Computed values

| crystal | case | functional | remark | Arrhenius desorption activation energy of the intact molecule at 250 °C [eV] | log10 k_des (k_des in s⁻¹) for desorption of the intact molecule at 150 °C | log10 k_des (k_des in s⁻¹) for desorption of the intact molecule at 250 °C | log10 k_des (k_des in s⁻¹) for desorption of the intact molecule at 350 °C | log10 k_des (k_des in s⁻¹) for desorption of the intact molecule at 450 °C |
|---|---|---|---|---|---|---|---|---|
| a-Si3N4 with an areal density of 4.3 per nm² for NH2 and 4.3 per nm² for NH | Hf(NO3)4 adsorbed, 1.16 nm² cell | transition-state theory on rev-vdW-DF2//r²SCAN+rVV10 | not checked against measurements; one patch of a glass that a learned potential made; the slab has a lower form | 1.46 | 2.2 | 5.5 | 7.8 | 9.4 |